{"compound": "a-SiO₂ with 2.1 OSiMe3/nm² and 2.1 OH/nm²", "system": "C atom (in C7H6O; bonded to 3 C) of reacted benzaldehyde (turned into C8H9O (with CH3 from the slab, on Si)), coverage 0.69 per nm²", "method": "HSE06 ΔSCF on r2SCAN+rVV10 geometries", "remark": "its lab check passed, but had no case like this; one small patch, and a learned potential made the glass; the surface is metastable, as it has a lower form; other products may be lower", "C 1s core-level binding energy (CLBE, from the surface's pre-adsorption vacuum level, aligned to one measured peak) [eV]": 289.44}